* ScZrS (P4/nmm, no. 129): DFT (r2SCAN) (remark: doubtful: the cell may not be fully relaxed) DOS within ~0.2 eV of E_F 0.622 states/eV per atom, ħω_p (directional average) 3.433 eV, ħω_p,ab 4.001 eV, ħω_p,c 1.829 eV, product of resistivity and electron mean free path, averaged over directions 17.55 10⁻¹⁶ Ω m², in-plane ρ_0 × λ (⊥ c) 13.04 10⁻¹⁶ Ω m²
* Zr4Au (I4/mmm, no. 139): hybrid DFT (HSE06) DOS within ~0.2 eV of E_F 0.783 states/eV per atom
* Sc2NiAs (Amm2, no. 38), -3% biaxial strain in the (001) plane, other dimensions held: DFT-PBEsol DOS within ~0.2 eV of E_F 0.661 states/eV per atom, ⟨v_F⟩ 2.671 10⁵ m/s, elastic strain energy 27.46 meV per atom, half-trace of the in-plane stress tensor (compression negative) -9.174 GPa
* AuZn5 (P-62m, no. 189), -1.5% biaxial strain in the (0001) plane: hybrid DFT (HSE06) DOS within ~0.2 eV of E_F 0.166 states/eV per atom, elastic strain energy 2.743 meV per atom, half-trace of the in-plane stress tensor (compression negative) -2.267 GPa
* Ag2LaPtGa (I4mm, no. 107), on the lattice of Mg2LaPtGa: DFT-PBEsol DOS within ~0.2 eV of E_F 0.423 states/eV per atom, ħω_p (directional average) 3.924 eV, ħω_p,ab 3.937 eV, ħω_p,c 3.899 eV, product of resistivity and electron mean free path, averaged over directions 20.02 10⁻¹⁶ Ω m², in-plane ρ_0 × λ (⊥ c) 19.40 10⁻¹⁶ Ω m²
* YSi2 (P6/mmm, no. 191), +3.6% shear strain between [0001] and [1-100]: DFT (LDA) DOS within ~0.2 eV of E_F 0.581 states/eV per atom, ⟨v_F⟩ 6.975 10⁵ m/s
* SrLaAu2P2 (P-3m1): DFT (LDA) DOS within ~0.2 eV of E_F 0.366 states/eV per atom
* BaCaZnAg (Amm2, no. 38): WC DOS within ~0.2 eV of E_F 0.735 states/eV per atom, ⟨v_F⟩ 4.024 10⁵ m/s
* Au5Cu (P-62m, no. 189), on the lattice of Au5Ag: hybrid DFT (HSE06) DOS within ~0.2 eV of E_F 0.250 states/eV per atom
* SrAgAuGe2 (I-4m2): AM05 DOS within ~0.2 eV of E_F 0.308 states/eV per atom
* SrAlO3 (Pm-3m, no. 221), +1.5% shear strain between [110] and [001]: WC DOS within ~0.2 eV of E_F 0.757 states/eV per atom, elastic strain energy 0.568 meV per atom, σ_shear 1.156 GPa
* SrPtCu (P-6m2), on the lattice of SrPtZn: r²SCAN+SOC DOS within ~0.2 eV of E_F 0.380 states/eV per atom, ⟨v_F⟩ 6.635 10⁵ m/s
* Sc3Ru2Si (P4/mmm, no. 123): r²SCAN+D3(BJ) DOS within ~0.2 eV of E_F 0.354 states/eV per atom
* InGa2BSb4 (Pm, no. 6), +3% biaxial strain in the (001) plane: hybrid DFT (HSE06) (remark: doubtful: the average over energy may be far from the value at the Fermi level itself, and can even change the other way) DOS within ~0.2 eV of E_F 0.026 states/eV per atom
* YSn (Cmcm, no. 63): mBEEF DOS within ~0.2 eV of E_F 0.522 states/eV per atom, ⟨v_F⟩ 4.826 10⁵ m/s
* Y2CoRu3P4 (C222, no. 21): vdW-DF3-opt2 DOS within ~0.2 eV of E_F 0.526 states/eV per atom